Ti2VCN2 (P3m1) / LDA / average DOS within approximately ±0.2 eV of the Fermi level 0.441 states/eV per atom
ordered Zr₀.₅Ti₀.₅Si(100) (Pmn2₁), 5.6 Å film / PBEsol / average DOS within approximately ±0.2 eV of the Fermi level 0.553 states/eV per atom
cobalt nickel silicide CoNiSi₂ (Pmn2₁), (010) surface, 5.2 Å film / r2SCAN / average DOS within approximately ±0.2 eV of the Fermi level 0.927 states/eV per atom
Heusler ZrCu₂Al(110) (Fm3̄m), 6.6 Å film / PBEsol / average DOS within approximately ±0.2 eV of the Fermi level 0.638 states/eV per atom
potassium tungsten chloride K₂WCl₆ (Fm3̄m), (111) surface, 17.3 Å film / PBE / average DOS within approximately ±0.2 eV of the Fermi level 1.287 states/eV per atom
manganese phosphide MnP, (100)-cut slab, about 8 Å thick, with B for the outermost P / LDA / average DOS within approximately ±0.2 eV of the Fermi level 0.690 states/eV per atom / spin polarization near EF -35.49 % / largest atomic spin magnetic moment 2.328 Bohr magnetons
WTiO4 (Cmmm) / PBE / average DOS within approximately ±0.2 eV of the Fermi level 0.628 states/eV per atom
Cu2Sb-type MnAlGe (P4/nmm), (100) surface, 9.7 Å film / PBE / average DOS within approximately ±0.2 eV of the Fermi level 0.537 states/eV per atom / spin polarization near EF -11.46 % / largest atomic spin magnetic moment 2.697 Bohr magnetons
cobalt nickel germanide CoNiGe₂ (Pmc2₁) / PBEsol / average DOS within approximately ±0.2 eV of the Fermi level 0.343 states/eV per atom
B2 MnPd (Pm-3m), (110) surface, 17.4 Å film / LDA (remark: not the ground state) / average DOS within approximately ±0.2 eV of the Fermi level 0.577 states/eV per atom / spin polarization near EF -45.14 % / largest atomic spin magnetic moment 3.925 Bohr magnetons
intermetallic MoPtNi(100) (Imm2), 6.7 Å film / PBEsol / average DOS within approximately ±0.2 eV of the Fermi level 1.099 states/eV per atom
hafnium tin selenide Hf₃SnSe₈ (P3̄m1), nanosheet, 2 layers / PBE+D3(BJ) / average DOS within approximately ±0.2 eV of the Fermi level 0.130 states/eV per atom
Heusler MnCo₂Sb / r2SCAN+rVV10 (remark: doubtful) / average DOS within approximately ±0.2 eV of the Fermi level 0.189 states/eV per atom / spin polarization near EF 99.95 %
calcium silicide CaSi, (001)-cut slab, about 10 Å thick / PBEsol (remark: doubtful) / average DOS within approximately ±0.2 eV of the Fermi level 0.245 states/eV per atom
Ru(001) (Fm3̄m), 15.2 Å film / PBEsol / average DOS within approximately ±0.2 eV of the Fermi level 1.349 states/eV per atom
PtPdGeSi (Pmn2₁) / LDA / average DOS within approximately ±0.2 eV of the Fermi level 0.248 states/eV per atom